harmonic transition-state theory on rev-vdW-DF2 run on CNH* → CN* + H* step on a θ-CuAl2(101) slab with mixed Al/Cu termination (remark: this method missed its lab check on barriers; a much lower path may exist) finished: decadic logarithm of the forward rate coefficient in s⁻¹ at 200 °C = 3.2, decadic logarithm of the forward rate coefficient in s⁻¹ at 300 °C = 5.2, decadic logarithm of the forward rate coefficient in s⁻¹ at 400 °C = 6.7, log10(k_rev/s⁻¹) at 300 °C, per site at unit coverages = 3.2